Calculated properties

Nb2YLaO8 [No. 3]; SCAN (remark: doubtful: it includes the strain energy of another functional's geometry); mixing enthalpy with respect to P2/c YNbO4 and P2/c LaNbO4: 12.83 meV atom⁻¹